Calculated properties

Calculations on ScCoC$_2$ (space group Amm2) with hybrid DFT (HSE06) (remark: doubtful) yield a mean Fermi velocity of 3.086 10⁵ m/s. Calculations on YbZn (space group Pm$\bar{3}$m) (on the lattice of YbPt) with DFT-LDA yield a mean Fermi velocity of 2.852 10⁵ m/s. With DFT (PBEsol), we obtain for In$_2$Ge (space group Fm$\bar{3}$m) a mean Fermi velocity of 9.051 10⁵ m/s. With DFT (PBEsol), we obtain for ZrZnPbAl (space group Pmmm) (remark: doubtful) a mean Fermi velocity of 5.872 10⁵ m/s. Calculations on CrSe (space group P63/mmc) with DFT-LDA (remark: doubtful) yield a mean Fermi velocity of 3.352 10⁵ m/s. With rSCAN, we obtain for In2Pb (space group Fm-3m) a mean Fermi velocity of 7.626 10⁵ m/s. Calculations on NbAg$_2$ (space group Immm) with DFT (PBEsol) (remark: doubtful) yield a mean Fermi velocity of 3.458 10⁵ m/s. Calculations on NbAu2 (space group P6/mmm) (-4.5% biaxial strain in the (11-20) plane, other dimensions held) with DFT (PBEsol) (remark: doubtful) yield a mean Fermi velocity of 6.232 10⁵ m/s.